AgGaHf (space group #187); PET-OMat-S (machine-learned potential); E_f -0.26 eV per atom
CdO₄Zn₃ (space group #215); PBEsol (remark: doubtful: the gap is so narrow that the bands may be inverted); mh* (harmonic average over directions) 0.163 m_e
CsI₂In (space group #15); BLYP; calculated electronic band gap 2.45 eV
CdZnGeO4 (space group Pmc21); PBEsol; average volume per atom 11.8 Å3/atom